Calculated properties

[HSE06@PBE] β-Ge3N4 (P6_3/m), +0.5% uniaxial strain along [1-100]: calculated minimum vertical band gap = 3.609 eV